First-principles data

Zr in place of one Cu atom 5.4 Å below the Cu(100) surface by rev-vdW-DF2 => height h of Zr above the top atoms of the bare surface -5.26 Å, Zr offset from the lattice site 0.10 Å, distance from the zirconium atom to its nearest copper neighbor 2.61 Å, net Bader charge of Zr 1.34 e, largest atomic displacement in the host lattice 0.23 Å